DFT results

Within r2SCAN on HSE06 geometries, Be on Al's site next to Ti on Al's site in wurtzite AlN (P63mc) (charge +1, spin 1/2, about Cs symmetry) is found to have a sum of Al atomic spin populations of 0.00 electrons, a sum of Be atomic spin populations of 0.01 electrons, a sum of N atomic spin populations of 0.99 electrons and a sum of Ti atomic spin populations of 0.01 electrons.